First-principles data

Crystal & Symmetry & Case & Method & Result \\
\hline
InAg₂NaCl₆ & R3 & - & GGA-PBEsol & theoretical widest gap near the Fermi level 1.636 eV; theoretical gap between filled and empty levels 1.636 eV \\
NiPtTa₄(101) & P4/mcc & 3.9 Å film & r2SCAN+rVV10 & density of states within about 0.2 eV of the Fermi level 1.104 states/eV per atom \\